DFT results

formula & space group & case & theory & remark & result & experiment \\
\hline
Mn2Hg5 & - & (100)-cut slab, ~10 Å thick, outermost Hg replaced by Ag & HSE & - & vacuum work function 4.16 eV & - \\
(100)-oriented monoclinic AgSbSe3 surface & C2/m & 6.8 Å slab & GGA-PBEsol & - & surface energy per unit area 0.15 J/m² & - \\
(010)-oriented orthorhombic BaMgO2 surface & Pnma & 6.9 Å slab & HISS & doubtful: the cells may differ in a second way, such as a distortion that only some of them made, so their differences needn't come from the stated change & calculated direct band gap 3.864 eV & - \\
monoclinic Sr5Ca2 & C2/m & Ba_{Ca}, substitution level 1/8 & r²SCAN & - & mean density of states in a window of roughly ±0.4 eV centred on EF 1.199 states/eV per atom & - \\
Ag3In2GaSe6 & C2/m & - & GGA-PBEsol & - & density 7.217 g/cm³; average nearest-neighbor distance ⟨dNN⟩ 2.694 Å; a 6.742 Å; lattice parameter b 11.67 Å; unit-cell parameter c 6.800 Å; β (conventional cell) 109.4 deg & - \\
wurtzite MgSe & P63mc & - & rVV10 & - & calculated widest gap in the density of states around EF 2.436 eV; calculated E_gap (HOMO-LUMO) 2.436 eV & MgSe (zinc blende, F-43m): band gap = 4.05 eV (300 K) \\
ScGeO & - & (100) film, about 7 Å thick (on the ordered crystal's own axes) & HSE & - & calculated band-gap energy 0.00 eV & - \\
K2AcLaS4 & P2/m & neutral Cu interstitial, 32-atom cell, from the pure elements & r2SCAN+D4 & - & formation energy E_f 2.46 eV & - \\
tetragonal ZrGeO4 & I41/a & Fe_{Ge}, substitution level 1/8 & GGA-PBEsol & - & energy of substitution 2.38 eV & - \\
rhombohedral YSc2Pd4Zn & R-3m & - & GGA-PBEsol & - & enthalpy of formation -0.79 eV per atom & - \\
orthorhombic Ba3ScAlO6 & Cmcm & - & r²SCAN & - & density 5.574 g/cm³; average nearest-neighbor distance ⟨dNN⟩ 2.133 Å; a 5.665 Å; lattice parameter b 21.53 Å; unit-cell parameter c 5.665 Å; mean bond length at the Al site for 5-fold coordination 1.912 Å & - \\
trigonal NaLiCa2In2F12 & P3 & - & HSE & - & mean atomic volume 11.4 A^3/atom & - \\
Ag4In5 & - & (100)-cut slab, ~10 Å thick, outermost In replaced by Au & r²SCAN & doubtful: the cells may differ in a second way, such as a distortion that only some of them made, so their differences needn't come from the stated change & vacuum work function 4.21 eV & - \\
trigonal Pb2SnSe2Te & P3m1 & neutral Sn_{Pb} (next to 3 Se and 3 Te), relative to the pure elements, supercell of 24 atoms & r²SCAN & doubtful: the cells may differ in a second way, such as a distortion that only some of them made, so their differences needn't come from the stated change & formation energy E_f 0.49 eV & - \\
cubic Li2MgIn & Fm-3m & - & PET-OMAD-S (machine-learned potential) & - & enthalpy of formation -0.26 eV per atom & - \\
Mn2PtNi9 & Cmmm & neutral Ni vacancy (site 4 of 4), 24-atom cell & r²SCAN & - & mean density of states in a window of roughly ±0.4 eV centred on EF 0.824 states/eV per atom; spin polarization near the Fermi level -50.12 %; net μ_spin per cell 27.28 Bohr magnetons; largest local magnetic moment (spin contribution) 3.715 Bohr magnetons & - \\